Simulation summary

W (110), bare, bis(cyclopentadienyl)dimethylhafnium adsorbed on a full inhibitor layer of (dimethylamino)trimethylsilane (bound by SiMe3(NMe2) → SiC5H14N* + ½ H2; 2.0 per nm²), 1.48 nm² supercell; transition-state theory on rev-vdW-DF2//r²SCAN+rVV10 (remark: not checked against measurements; with estimated vibrations); log10 of the molecular desorption rate constant in s⁻¹ at 150 °C: 12.3